According to r2SCAN meta-GGA, cubic In<sub>3</sub>Ge<sub>2</sub> [Pm-3m, No. 221] has a net magnetization of 0.00 μB per atom.
At the r2SCAN+rVV10 level, NiFe2Se3 [P-1] shows a net magnetization of 0.00 μB per atom.
At the r2SCAN+U level, trigonal Ca<sub>2</sub>TiF<sub>6</sub> [P-31m, No. 162] (remark: the magnetic order is undecided) shows a net magnetization of 0.22 μB per atom.
At the r2SCAN+U+rVV10 level, MnRhO2(SeO3) [P21/c] shows a net magnetization of 0.00 μB per atom.
According to r2SCAN meta-GGA, V2O3 [Ia-3] (remark: the magnetic order is undecided) has a net magnetization of 0.80 μB per atom.
At the r2SCAN meta-GGA level, orthorhombic titanium monosilicide (TiSi) [Cmcm, No. 63] shows a net magnetization of 0.00 μB per atom.
According to r2SCAN+rVV10, rhombohedral Sb<sub>3</sub>Te<sub>7</sub> [R-3m, No. 166] has a net magnetization of 0.00 μB per atom.
At the r2SCAN meta-GGA level, trigonal W<sub>3</sub>SiN<sub>6</sub> [P3, No. 143] shows a net magnetization of 0.00 μB per atom.
According to r2SCAN meta-GGA, rhombohedral Li<sub>2</sub>BaGa<sub>2</sub>Ge<sub>2</sub> [R-3m, No. 166] has a net magnetization of 0.00 μB per atom.
At the r2SCAN meta-GGA level, cubic Zr<sub>4</sub>CN<sub>3</sub> [Pm-3m, No. 221] shows a net magnetization of 0.00 μB per atom.
According to r2SCAN+U, orthorhombic TiGeO<sub>2</sub> [Cmmm, No. 65] (remark: the magnetic order is undecided) has a net magnetization of 0.01 μB per atom.
According to r2SCAN meta-GGA, Ga2TaO3 [P21/m] has a net magnetization of 0.00 μB per atom.